## MnTeS (P3m1)
r2SCAN+rVV10 results
electrons per atom (filled shells, S 3p): 4.7
band centre from the Fermi level (filled shells, S 3p): -3.40 eV

## CoIn₂IO₈ (Cmmm)
DFT (r2SCAN) results
electrons per atom (filled shells, Co 3d): 6.9
band centre from the valence band top (filled shells, Co 3d): -3.30 eV
electrons per atom (filled shells, In 5s): 0.5
band centre from the valence band top (filled shells, In 5s): -5.62 eV
electrons per atom (filled shells, In 5p): 0.7
band centre from the valence band top (filled shells, In 5p): -4.14 eV

## LaGdZn₂As₂O₂ (P4mm)
DFT (r2SCAN) results
electrons per atom (filled shells, Gd 4f): 7.1
band centre from the valence band top (filled shells, Gd 4f): -4.94 eV
electrons per atom (filled shells, Zn 3d): 10
band centre from the valence band top (filled shells, Zn 3d): -7.43 eV
electrons per atom (filled shells, As 4s): 1.7
band centre from the valence band top (filled shells, As 4s): -10.78 eV

## ScMgPd₄In₂ (R3̄m)
DFT (r2SCAN) results
electrons per atom (filled shells, In 5p): 2.5
band centre from the Fermi level (filled shells, In 5p): -3.12 eV

## YAu4Al8Si (I4/mmm)
DFT (r2SCAN) results
electrons per atom (filled shells, Y 4d): 2.1
band centre from the Fermi level (filled shells, Y 4d): -2.77 eV
electrons per atom (filled shells, Au 5d): 9.5
band centre from the Fermi level (filled shells, Au 5d): -6.43 eV
electrons per atom (filled shells, Al 3p): 2.2
band centre from the Fermi level (filled shells, Al 3p): -4.05 eV

## NiIrGe₂ (Pmc2₁)
DFT (r2SCAN) results
electrons per atom (filled shells, Ge 4p): 2.8
band centre from the Fermi level (filled shells, Ge 4p): -4.18 eV

## Ti₆NbPt₅ (P2/m)
DFT (r2SCAN) results
electrons per atom (filled shells, Ti 3d): 2.8
band centre from the Fermi level (filled shells, Ti 3d): -2.19 eV
electrons per atom (filled shells, Nb 4d): 4.6
band centre from the Fermi level (filled shells, Nb 4d): -1.59 eV
electrons per atom (filled shells, Pt 5d): 8.9
band centre from the Fermi level (filled shells, Pt 5d): -4.19 eV

## UCuSn (P63/mmc)
DFT (r2SCAN) results
electrons per atom (filled shells, Sn 5s): 1.3
band centre from the Fermi level (filled shells, Sn 5s): -7.80 eV
electrons per atom (filled shells, Sn 5p): 3.0
band centre from the Fermi level (filled shells, Sn 5p): -2.49 eV

## NaTlCaF₆ (P4₂nm)
DFT (r2SCAN) results
electrons per atom (filled shells, Tl 6s): 0.6
band centre from the valence band top (filled shells, Tl 6s): -4.12 eV
electrons per atom (filled shells, Tl 6p): 0.5
band centre from the valence band top (filled shells, Tl 6p): -2.04 eV
electrons per atom (filled shells, F 2p): 5.7
band centre from the valence band top (filled shells, F 2p): -1.04 eV

## Cu₄AuSb (F4̄3m)
DFT (r2SCAN) results
electrons per atom (filled shells, Cu 3d): 9.8
band centre from the Fermi level (filled shells, Cu 3d): -2.89 eV
electrons per atom (filled shells, Au 5d): 9.7
band centre from the Fermi level (filled shells, Au 5d): -4.74 eV
electrons per atom (filled shells, Sb 5s): 1.8
band centre from the Fermi level (filled shells, Sb 5s): -9.37 eV

## NaHgAlCl6 (C2)
r2SCAN+rVV10 results
electrons per atom (filled shells, Hg 5d): 9.9
band centre from the valence band top (filled shells, Hg 5d): -5.17 eV
electrons per atom (filled shells, Al 3p): 1.5
electrons per atom (filled shells, Cl 3p): 5.5
band centre from the valence band top (filled shells, Cl 3p): -1.42 eV

## Cs₂KInBi₂ (Ibam)
r2SCAN+rVV10 results
electrons per atom (filled shells, Cs 5p): 6.0
band centre from the valence band top (filled shells, Cs 5p): -9.65 eV
electrons per atom (filled shells, K 3p): 6.0
band centre from the valence band top (filled shells, K 3p): -14.80 eV
electrons per atom (filled shells, In 5s): 1.2
band centre from the valence band top (filled shells, In 5s): -4.86 eV

## Ti₅NiIr₄ (P4/mmm)
DFT (r2SCAN) results
electrons per atom (filled shells, Ti 3d): 2.8
band centre from the Fermi level (filled shells, Ti 3d): -2.79 eV
electrons per atom (filled shells, Ni 3d): 8.8
band centre from the Fermi level (filled shells, Ni 3d): -2.49 eV
electrons per atom (filled shells, Ir 5d): 8.0
band centre from the Fermi level (filled shells, Ir 5d): -3.72 eV

## GdNi(SO₄)(OH)₃ (Pnma)
r2SCAN+U results
electrons per atom (filled shells, H 1s): 0.3
band centre from the valence band top (filled shells, H 1s): -6.08 eV
electrons per atom (filled shells, S 3p): 1.2
band centre from the valence band top (filled shells, S 3p): -7.16 eV
electrons per atom (filled shells, O 2p): 5.0
band centre from the valence band top (filled shells, O 2p): -3.59 eV

## Sr₃MgH₈ (P6₃mc)
DFT (r2SCAN) results
electrons per atom (filled shells, H 1s): 1.6
band centre from the valence band top (filled shells, H 1s): -1.65 eV

## Al₂O₃ (P2₁/c)
DFT (r2SCAN) results
electrons per atom (filled shells, Al 3p): 0.7
band centre from the valence band top (filled shells, Al 3p): -3.40 eV
electrons per atom (filled shells, O 2p): 5.2
band centre from the valence band top (filled shells, O 2p): -2.41 eV